Calculated properties

DFT-PBEsol predicts that trigonal SnGe2SeTe2 (#164) has a density of states within about 0.2 eV of the Fermi level of 0.031 states/eV per atom. DFT-PBEsol predicts that ZrNbSi2 (Pmc21) has a density of states within about 0.2 eV of the Fermi level of 0.475 states/eV per atom.